Calculated properties

When NaLiCuPO4 (P32) is calculated with derived from HSE06, and from the study of self-trapping (r2SCAN, with the carrier's self-interaction removed), with any spin-orbit correction, the computed bandgap with any SOC correction, minus the depth of the hole polaron level is 1.39 eV.
We ran r2SCAN+rVV10 on the Mg4As2O (001) surface (No. 139) and found that its VBM depth below vacuum is 4.35 eV.
We ran DFT (r2SCAN) on CsMgSb (P4/nmm) and found that its shear modulus is 12 GPa and its Young's modulus E is 31 GPa.
We ran hybrid DFT (HSE06) on In6Sb2As3P (No. 1) and found that its computed bandgap energy is 0.57 eV.
We ran DFT (r2SCAN) on the (311) surface of Ta3Be2Si (Fd-3m) and found that its E_surf is 2.55 J/m^2.
We ran DFT (r2SCAN) on MgGaBO4 (Imma) and found that its net magnetic moment μ is 0.00 Bohr magnetons per atom.
When the Ca3NTe (210) surface (No. 221) is calculated with DFT (r2SCAN), the E_surf is 0.38 J/m^2.
When BiW2Se3SBr2Cl (No. 5) is calculated with HSEsol, the computed bandgap energy is 1.97 eV.
We ran the study of doping limits (r2SCAN+rVV10, against HSE06's band edges) on Ca2PbSnSe4 (No. 44) and found that its p-type Fermi level limit above Ev is -0.89 eV and its EC − EF at the n-type doping limit is 0.50 eV.
We ran DFT (r2SCAN) on TiPt5Al (No. 123) and found that its ΔHf is -0.90 eV per atom.
When Zn2I3Br (No. 36) is calculated with hybrid DFT (HSE06), the computed bandgap energy is 3.48 eV.
We ran HSE06 with spin-orbit coupling where it matters, at 300 K on AgGaSi3H2Br3 (No. 12) (carriers: holes) and found that its hole density-of-states effective mass (HSE06) is 1.22 m_e.